With HSE06 with r2SCAN's spin-orbit shift, we obtain for an YOBr/Mo₀.₂₅W₀.₇₅Se₂ heterobilayer a calculated Eg(Mo₀.₂₅W₀.₇₅Se₂) of 1.74 eV and a calculated Eg(YOBr) of 5.89 eV.
With HSE06 with r2SCAN's spin-orbit shift, we obtain for a BN/ZrNCl heterobilayer a calculated Eg(ZrNCl) of 2.88 eV and a calculated Eg(BN) of 5.65 eV.
With HSE06 with r2SCAN's spin-orbit shift, we obtain for a PtSeTe/MoTe₂ heterobilayer a calculated Eg(MoTe₂) of 1.37 eV and a calculated Eg(PtSeTe) of 1.13 eV.
Calculations on a ZrNCl/PtTeS heterobilayer with HSE06 with r2SCAN's spin-orbit shift yield a calculated Eg(PtTeS) of 1.23 eV and a calculated Eg(ZrNCl) of 2.88 eV.
With HSE06 with r2SCAN's spin-orbit shift, we obtain for a MgBr₂/SnSe heterobilayer a calculated Eg(SnSe) of 1.51 eV and a calculated Eg(MgBr₂) of 5.90 eV.
With HSE06 with r2SCAN's spin-orbit shift, we obtain for a SnO/HfS₂ heterobilayer a calculated Eg(HfS₂) of 2.01 eV and a calculated Eg(SnO) of 3.96 eV.
Calculations on a PtSeTe/Mo₀.₇₅W₀.₂₅Te₂ heterobilayer with HSE06 with r2SCAN's spin-orbit shift yield a calculated Eg(Mo₀.₇₅W₀.₂₅Te₂) of 1.33 eV and a calculated Eg(PtSeTe) of 1.13 eV.
Calculations on a CaFI/MgPSe₃ heterobilayer with HSE06 with r2SCAN's spin-orbit shift yield a calculated Eg(MgPSe₃) of 3.04 eV and a calculated Eg(CaFI) of 5.25 eV.
Calculations on a CaI₂/WSe₂ heterobilayer with HSE06 with r2SCAN's spin-orbit shift yield a calculated Eg(WSe₂) of 1.72 eV and a calculated Eg(CaI₂) of 4.65 eV.
Calculations on PtTe2 on MoSe2 with HSE06 with r2SCAN's spin-orbit shift yield a calculated Eg(MoSe₂) of 1.79 eV and a calculated Eg(PtTe₂) of 0.646 eV.
Calculations on a CaFI/GaSe heterobilayer with HSE06 with r2SCAN's spin-orbit shift yield a calculated Eg(GaSe) of 2.98 eV and a calculated Eg(CaFI) of 5.25 eV.
With HSE06 with r2SCAN's spin-orbit shift, we obtain for a SnO/MgAl₂S₄ heterobilayer a calculated Eg(MgAl₂S₄) of 3.02 eV and a calculated Eg(SnO) of 3.96 eV.